crystal, symmetry, system, functional, remark, result
yttrium aluminum garnet (Y3Al5O12), -, "Au substituting for Al, 24d Wyckoff site with 4 oxygen neighbors, average site–O distance 1.77 Å", r2SCAN meta-GGA, the spin is unsure, "Au site-projected magnetic moment inside the PAW augmentation sphere, defect charge +3 0.10 μ_B; Au site-projected magnetic moment inside the PAW augmentation sphere, defect charge +2 0.31 μ_B; Au site-projected magnetic moment inside the PAW augmentation sphere, defect charge +1 0.18 μ_B; Au site-projected magnetic moment inside the PAW augmentation sphere, defect charge -1 0.44 μ_B"
ordered Ga0.125Al0.875N, No. 8, "Au substituting for Al, ordered compound, not a random alloy, Wyckoff site 2a, 4 × N at d_avg = 1.90 Å", r2SCAN meta-GGA, the spin is unsure, "Au site-projected magnetic moment inside the PAW augmentation sphere, defect charge +1 0.75 μ_B; Au site-projected magnetic moment inside the PAW augmentation sphere, defect charge 0 0.57 μ_B; Au site-projected magnetic moment inside the PAW augmentation sphere, defect charge -1 0.34 μ_B"